First-principles data

Measurements on unstrained Y3Ni13B2 (phase not stated) find a saturation moment per atom of 0.0139 μB (5 K, in 5 T, weak ferromagnetism). PBEsol gives Y3Ni13B2 (P6/mmm) (+1.5% biaxial strain in the (0001) plane, other dimensions held) a total magnetic moment per atom of 0.06 μ_B/atom.

PBE predicts that AuMnAs (P4/nmm) (in the CuMnAs lattice) has a total magnetic moment per atom of 0.00 μ_B/atom.